{"formula": "N on O's site in amorphous Ga-Zn oxide (Ga:Zn = 1:2)", "case": "at an O site originally bonded to Ga at 1.85 Å, Zn at 2.01 Å, Zn at 2.01 Å, Zn at 2.10 Å", "xc": "HSE06 hybrid DFT", "remark": "a learned potential made the glass; not checked against measurements, and a related check on crystals missed; a single hole may be bound too weakly; one site in one model; may include the glass's own relaxation", "donor ionization energy (+1/0) [eV]": 1.45, "(0/−1) defect level below the bottom of the conduction band [eV]": 1.74, "(+1/0) defect level above the top of the valence band [eV]": 1.34, "acceptor ionization energy (0/−1) [eV]": 1.05}